Compound, Case, Functional, Remark, "Energy of the reversed state relative to the start, with the dopants left in place [meV per formula unit]", Spontaneous polarization (half the charge switched along c) [μC/cm²]
polar o-phase (Pca21) Hf₀.₅Zr₀.₅O₂ containing uncompensated O vacancies at a site concentration of 1.56%, "(001) film, +2% biaxial strain, Hf₁₆Zr₁₆O₆₃ SQS cell, homogeneous polarization switching via the tetragonal phase", DFT (LDA), "not checked against measurements; the tetragonal structure is no minimum here, so the path may pass by others", -0.4, 52.2